Simulation summary

r2SCAN+rVV10 gives F-43m SiGe(110) on Cc Cu2GeSe3(010) an interfacial work of separation of 1.99 J m-2, a shortest distance across the interface of 2.32 Å and an interface dipole barrier of -0.06 eV.
r2SCAN+rVV10 gives Fd-3m Ge(110) on I-42d CuInSe2(110) an interfacial work of separation of 1.53 J m-2, a minimum film–substrate interatomic distance of 2.34 Å and an interface dipole potential step of 0.04 eV.